formula  case  functional  remark  result
low-cristobalite SiO2(101) (single-silanol coverage: 4.9 nm⁻²)  band of the antisymmetric Si-O stretch of O bonded to two Si (one mode per cell) at the reacting site after the step O-H* + Si(nPr)Cl3 → O-SiCl3* + C3H8, simulation cell of 1.6 nm²  PBEsol  not checked against measurements; the product may have lower forms; rough, from few k-points  infrared band strength per cell, summed over the two in-plane axes 14 km/mol
amorphous Al3O3N  reaction Al-O + H2 → Al-H + H-O of one molecule with one Al-O bond, at one 1.76 Å bond picked as typical, with the attacked Al bonded to 2 O and 2 N, and the leaving O to 3 Al at angles of 93° and 137° to the bond  r²SCAN on r²SCAN+rVV10 geometries  barely checked against measurements; a learned potential made the glass; other bonds change too; probably about 0.2 eV too low, to judge by coupled cluster on molecules; the search is unsure in glasses with a metal; the attacked bond doesn't fully break  E(TS) − E(free molecule) − E(empty glass) 2.42 eV; activation energy relative to the molecule's lowest-energy state next to the bond 1.71 eV